DFT results

| formula | case | functional | remark | calculated band gap of the slab (before the kick) [eV] |
|---|---|---|---|---|
| monolayer of MoS2, then modified (S replaced by 2 O: 2.9 per nm²) | recoil ejection of MoO from the surface, kick along the outward normal to the group MoO as a whole, which has 1 Mo-S and 3 Mo-O bonds to the surface and whose Mo lies 1.53 Å below the highest atom, 1.40 nm² cell at 0 K | r2SCAN meta-GGA | on a coarse k-mesh that may miss the band edges | 0.48 |